Calculated properties

Compound  Space group  Case  Theory  Remark  Result
silicon  -  defect pair of As at a substitutional site and Sb at a substitutional site, charge 0, atom: Sb with 3 Si at 2.56 to 2.57 Å and 1 As at 3.26 Å, part of the defect  r2SCAN ΔSCF  such values missed their lab check, which had only other elements; one k-point can split like atoms by about 0.3 eV  Sb 3d core-level shift with respect to Sb_Si in the +1 charge state -1.14 eV; initial-state contribution to the Sb 3d core-level shift relative to substitutional Sb on the Si site in charge state +1 -1.13 eV; final-state contribution to the Sb 3d core-level shift relative to Sb on the Si site in charge state +1 -0.01 eV
indium phosphide  -  Sb replacing In, charge 0, atom: Sb with 4 P at 2.65 to 2.70 Å, part of the defect  HSE06 ΔSCF on r2SCAN geometries  such values missed their lab check, which had only other elements; one k-point can split like atoms by about 0.3 eV  Sb 3d core-level shift with respect to Sb_In in the +2 charge state -1.76 eV
rutile SnO2  P42/mnm  Ga on Sn's site next to Sb on Sn's site, charge 0, atom: Sb with 6 O at 1.98 to 2.03 Å, part of the defect  PBEsol ΔSCF on r2SCAN geometries  such values missed their lab check, which had only other elements  Sb 3d core-level shift with respect to Sb_Sn in the +1 charge state -0.44 eV
alpha-Al2O3  R-3c  Sb on Al's site, charge 0, atom: Sb with 6 O at 2.12 to 2.25 Å, part of the defect  r2SCAN ΔSCF  such values missed their lab check, which had only other elements  Sb 3d core-level shift with respect to Sb_Al in the +2 charge state -2.85 eV; initial-state contribution to the Sb 3d core-level shift relative to substitutional Sb on the Al site in charge state +2 -2.89 eV; final-state contribution to the Sb 3d core-level shift relative to Sb on the Al site in charge state +2 0.04 eV